DFT results

According to r2SCAN, cubic MgPdCuGa [F-43m, cubic] (remark: metallic, and in good metals electrons carry most of the heat) has a bulk/shear modulus ratio of 3.22, a longitudinal wave speed c_L of 4.71 km/s, a transverse speed of sound of 2.21 km/s, a Debye-averaged speed of sound of 2.48 km/s, a Debye temperature T_D of 304 K and a minimum lattice thermal conductivity κ_min of 0.86 W/(m K).